Simulation summary

Within DFT-r2SCAN, SbFeO3 (space group No. 6) (remark: not the ground state) is found to have a mean distance from the Sb site to its 6 nearest neighbours of 2.304 Å.